DFT results

Calculations on Zr on Ta's site in Ta2AlC (P63/mmc) with r2SCAN yield a magnetic moment on the Zr atom of 0 μ_B, a V$_{rel}$ of 4.7 Å3, a shortest zirconium-carbon distance of 2.25 Å and a shortest zirconium-aluminum distance of 2.86 Å.